{"compound": "monoclinic (P21/c) Hf0.5Zr0.5O2 with Cd on 9.38% of the cation sites and compensating vacancies on 4.69% of the O sites", "system": "stress-free, one quasi-random Zr15Hf14Cd3O61 cell", "method": "r2SCAN+rVV10", "Bader charge of Cd (average) [e]": 1.33, "Bader charge of Hf (average) [e]": 2.71, "Bader charge of Zr (average) [e]": 2.68, "Bader charge of O (average) [e]": -1.35}